Simulation summary

With r2SCAN+U, we obtain for TbCuO3 (terbium copper oxide) (space group Pnma, no. 62) (remark: 4f moments left out) a net moment of 0.00 μB per atom.